Compound  Space group  Case  Theory  Remark  Result
tetragonal strontium titanate  I4/mcm  biaxially strained by +0.75% in the (110) plane  PBEsol  -  energy relative to the unstrained structure 1.504 meV atom⁻¹; average in-plane normal stress (+ tensile, − compressive) 2.809 GPa
Cd2Zn4S5Te  P3  -4.5% biaxial (0001) strain at constant perpendicular cell length  Stillinger-Weber (force field)  -  energy relative to the unstrained structure 58.60 meV atom⁻¹; average in-plane normal stress (+ tensile, − compressive) -9.821 GPa
BaAg2GeSe3S  Cm  +1.5% biaxial (010) strain at constant perpendicular cell length  PET-MAD-S 1.6 (machine-learned potential)  -  energy relative to the unstrained structure 3.311 meV atom⁻¹; average in-plane normal stress (+ tensile, − compressive) 1.307 GPa
Ti4AlN3 MAX phase  -  +5.4% shear deformation between [1-100] and [11-20]  GFN1-xTB (tight binding)  -  energy relative to the unstrained structure 8.967 meV atom⁻¹; shear component of the stress tensor 5.239 GPa
LaPtIn4Ga2  P4/mmm  biaxially strained by +1.5% in the (001) plane  PET-OMat-S (machine-learned potential)  -  energy relative to the unstrained structure 2.226 meV atom⁻¹; average in-plane normal stress (+ tensile, − compressive) 0.995 GPa
Bi2O2Se  I4/mmm  -2.4% uniaxial strain along [100], other dimensions held  PET-OMat-S (machine-learned potential)  -  energy relative to the unstrained structure 5.439 meV atom⁻¹; uniaxial stress (+ tensile, − compressive) -3.747 GPa
Nb3GaN  Cmcm  +1.6% biaxial (001) strain at constant perpendicular cell length  MACE-MPA-0 (machine-learned potential)  -  energy relative to the unstrained structure 9.590 meV atom⁻¹; average in-plane normal stress (+ tensile, − compressive) 6.203 GPa
Au2In2Sb  P-3m1  biaxially strained by +2% in the (0001) plane  PBEsol  doubtful  energy relative to the unstrained structure 3.168 meV atom⁻¹